| compound | case | functional | remark | result |
|---|---|---|---|---|
| TiN (100), bare | reaction RuCpEt(CO)2 → Ru(C5H5)Et(CO)* + CO* (RuCpEt(CO)2 = dicarbonyl(cyclopentadienyl)(ethyl)ruthenium) at a full inhibitor layer of bis(dimethylamino)dimethylsilane (bound by SiMe2(NMe2)2 → SiC4H12N* + C2H6N*; 1.1 per nm²), less one molecule per cell,, supercell area 1.78 nm², p_gas = 10 Pa | transition-state theory on r2SCAN+rVV10 | not checked against measurements; an unconfirmed saddle; other bonds change too; the product can fall back, so it assumes a further step that takes 1 s; with estimated vibrations | log10 of the net rate per site in s⁻¹, ignoring competing reactions (150 °C) -3.9; log10 of the net rate per site in s⁻¹, ignoring competing reactions (250 °C) -6.2; log10 of the net rate per site in s⁻¹, ignoring competing reactions (350 °C) -7.8 |
| amorphous HfO2 with 6.7 OH per nm² | tetrakis(dimethylamido)hafnium adsorbed on a full inhibitor layer of 1-octanethiol (bound by OctSH + OH* → C8H17S* + H2O; 4.2 per nm²), less one molecule per cell,, 1.19 nm² cell, gas at 10 Pa | transition-state theory on optB88-vdW//r2SCAN+rVV10 | not checked against measurements; one patch of a glass that a learned potential made; with estimated vibrations | log10 of the equilibrium fractional coverage by the intact molecule, ignoring reactions (250 °C) -5.8 |
| W (110), bare | inhibitor layer of benzenethiol (bound by PhSH → C6H5S* + ½ H2), A = 1.48 nm² per cell | RPBE//r2SCAN+rVV10 | r2SCAN+rVV10 missed its lab check on layers' densities and losses | saturation coverage (until sites run out or further molecules gain over 2.0 eV less than the first) 2.0 molecules per nm² |
| bare Ru(0001) | bis(1-dimethylamino-2-propoxo)copper adsorbed, 1.57 nm² cell | r2SCAN+rVV10 | the adsorbed molecule has a nearly broken bond | molecular adsorption energy (negative if bound) -4.49 eV |
| dehydrated amorphous SiO2 with 1.4 free OH groups per nm² and strained, exposed Si atoms | bis(ethylcyclopentadienyl)ruthenium adsorbed on a full inhibitor layer of aniline (bound by aniline → C6H6N* + H*; 1.4 per nm²), less one molecule per cell,, supercell area 1.45 nm², p_gas = 10 Pa | transition-state theory on rev-vdW-DF2//r2SCAN+rVV10 | not checked against measurements; crowded by its periodic images; one patch of a glass that a learned potential made; the slab has a lower form; with estimated vibrations | log10 of the equilibrium fractional coverage by the intact molecule, ignoring reactions (250 °C) -5.5 |
| bare Cu(111) | reaction Ru(EtCp)2 → Ru(EtCp)* + EtCp* (Ru(EtCp)2 = bis(ethylcyclopentadienyl)ruthenium) at a full inhibitor layer of 1,2,4-triazole (bound by triazole → C2H2N3* + ½ H2; 5.4 per nm²), less one molecule per cell,, 1.48 nm² cell | optB88-vdW//r2SCAN+rVV10 | not checked against measurements; a lower path may exist; from a constrained structure, not a true saddle; the inhibitors move aside, over an unknown barrier | transition-state energy (relative to the separated reactants) 1.52 eV; activation barrier (from the adsorbed state) 2.47 eV |